Computed values

Q: What does SevenNet-0 (machine-learned potential) give for Cu2Al2SeS3 (C2)?
A: The shear modulus (Hill average) is 28.32 GPa, the Young's modulus (Hill average) is 75.21 GPa, the highest zone-centre vibration of the computed cell is 396.2 cm⁻¹, the energy of mixing from CuAlSe2 and CuAlS2 in the I-42d structure is 6.471 meV/atom, the Poisson's ratio (Hill average) is 0.328 and the longitudinal speed of sound in a polycrystal is 5.402 km/s.